Calculated properties

r2SCAN predicts that C substituting for Si at the Σ3 (111)[1-10] symmetric tilt grain boundary in diamond-cubic Si (most stable site, charge 0, one solute atom per 1.16 nm²) has a shortest C-Si distance from the solute of 2.01 Å, a Bader charge of the C solute of -2.44 e and a Voronoi volume of the C solute of 13.7 Å³.